| crystal | system | theory | remark | C_Q(⁶⁷Zn) [MHz] |
|---|---|---|---|---|
| amorphous InGaZnO4 with a low mass density of 5.53 g cm⁻³ | Zn atom (bonded to 4 O; 2.65 Å from the defect) at an O vacancy holding two H (charge +2; as one H on metal and a hydroxyl; the missing O was bonded to 2 In, 1 Ga and 1 Zn; nearest metals Ga at 1.7 Å, Zn at 2.0 Å, In at 2.6 Å, In at 2.9 Å and Ga at 3.1 Å) | HSE06 on r²SCAN geometries | such values missed their lab check; a learned potential made the glass | 20.9 |